DFT results

Calculations on the gas-phase reaction Ir(EtCp)(CO)2 → Ir(CO)2 + EtCp with a collision-limit estimate on CCSD(T)//PBE0-D3(BJ) with Lindemann falloff (remark: not checked against measurements; spin-orbit coupling is treated only roughly) yield a log₁₀ k_ub (s⁻¹), upper bound at T = 300 °C and p(N2) = 100 Pa of -16.8.
Calculations on a free-standing 0.62 nm thick (111) film of cubic NiSi2 (nickel disilicide) (Fm-3m) (6 atomic planes, both sides ending in Si 0.78 Å above the adjacent Ni plane as cut, ordered O overlayer adsorbed on the upper side at 8 atoms nm⁻², current in the [10-1] direction at 300 K) with r2SCAN (remark: not checked against measurements) yield a ballistic electrical conductance per unit width with a rigid -0.2 eV shift of the Fermi level of 2.88 G₀/nm, a ballistic electrical conductance per unit width with a rigid -0.1 eV shift of the Fermi level of 3.00 G₀/nm, a ballistic electrical conductance per unit width with a rigid +0.1 eV shift of the Fermi level of 3.54 G₀/nm and a ballistic electrical conductance per unit width with a rigid +0.2 eV shift of the Fermi level of 4.49 G₀/nm.
With r2SCAN+rVV10, we obtain for an unsupported 8-cation-layer slab model of the (110) surface of cubic fluorite CeO2 (Fm-3m) (2 O replaced by 2 F apiece on each surface per 42 Å² cell) (remark: not checked against measurements; rough) a triplet energy relative to the singlet of 2.3 eV.
Calculations on N2H4* → 2 NH2* on N/Ti-terminated TiN(100) with r2SCAN+rVV10//rev-vdW-DF2 (remark: not checked against measurements) yield a ΔE_r (each adsorbed species calculated separately) of -1.80 eV.
Calculations on the reaction Mo(MeCp)(CO)2(NO) → Mo(CO)2(NO)* + MeCp* (Mo(MeCp)(CO)2(NO) = dicarbonyl(methylcyclopentadienyl)(nitrosyl)molybdenum) on a-TiO2 with an OH site density of 4.1 sites/nm² (at a gas pressure of 10 Pa, in a 1.46 nm² simulation cell) with transition-state theory on rev-vdW-DF2//r2SCAN+rVV10 (remark: this method missed its lab check on sticking probabilities; a lower path may exist; one patch of a glass that a learned potential made; the saddle may be that of another motion; with estimated vibrations) yield a decadic logarithm of the rate coefficient in s⁻¹ for reaction out of the adsorbed state at 250 °C of -3.6.
With LDA, we obtain for tetragonal ZrO2 (P42/nmc) whose cation sites are 3.12% Al and 3.12% Y and whose O sites are 1.56% vacant for charge compensation (no applied stress, one SQS realization with cell contents Zr30AlYO63) (remark: not checked against measurements) a one third of the trace of the optical dielectric tensor of 5.47.
With HSE06 ΔSCF on r2SCAN geometries, we obtain for a complex of F at the O position and an O-site vacancy in m-hafnium(IV) oxide (charge +1, on the O site with 4 Hf at 2.14 to 2.25 Å and the O site with 3 Hf at 2.04 to 2.14 Å, atom: Hf with 5 O at 2.04 to 2.19 Å and 1 F at 2.15 Å, 2.1 Å from the defect) (remark: such values missed their lab check, which had only other elements; the frozen core may make Hf's shifts 10 to 20% too large) a Hf 4f core-level binding energy shift from the defect-free crystal of -0.12 eV.
Calculations on an In atom (bonded to 4 O and 1 H; to 6 O without the defect; 2.03 Å from the defect) at an O vacancy holding one H (charge -1; as H on metal; the missing O was bonded to 2 In and 1 Zn; nearest metals Zn at 1.4 Å, Ga at 1.5 Å, In at 2.4 Å, Zn at 2.9 Å and Zn at 3.5 Å) in a-InGaZnO4 cooled at a rate of 3 × 10¹² K/s with LAK on r2SCAN geometries (remark: such values missed their lab check, which had only other elements; a learned potential made the glass; metals trap two of the electrons, and in HSE06 such forms are almost never as stable as charge +1) yield a C_Q(¹¹⁵In) of -150 MHz.
With r2SCAN+rVV10//rev-vdW-DF2, we obtain for RuF5(ads) on Ru(0001) (remark: the same calculation in rev-vdW-DF2 missed its lab check on binding energies) a Gibbs free energy change on adsorption (harmonic) at 200 °C and 10 Pa of -3.49 eV, a Gibbs free energy change on adsorption (harmonic) at 300 °C and 10 Pa of -3.20 eV and a Gibbs free energy change on adsorption (harmonic) at 400 °C and 10 Pa of -2.92 eV.
Calculations on Zn at the Ga position in zinc-blende gallium monoarsenide (F-43m) with r2SCAN with HSE06 band edges + a hydrogenic model with r2SCAN's band mass (remark: spin-orbit coupling matters here, and is left out; this method missed its lab check) yield a trap level E_t − E_v (0/-) of 0.03 eV and a trap depth E_c − E_t (0/-) of 1.33 eV. When GaAs (F-43m) is measured, the defect level above the valence band is 30.7 meV (for Zn, acceptor on Ga site). When GaAs (zincblende, F-43m) is measured, the defect level above the valence band is 0.0307 eV (for Zn, acceptor).
Calculations on *SiBr3Cl → *SiBr3 + *Cl on C54-TiSi2(111) (Si-terminated) with optB88-vdW//rev-vdW-DF2 (remark: not checked against measurements) yield a ΔE_r (each adsorbed species calculated separately) of -0.79 eV.
With optB88-vdW//rev-vdW-DF2, we obtain for the reaction Ta(N(CH3)2)4N* → Ta(N(CH3)2)4* + N* on N-terminated ε-TaN(10-11) (remark: this method puts whole depositions too far uphill) a ΔE_r (each adsorbed species calculated separately) of 0.41 eV.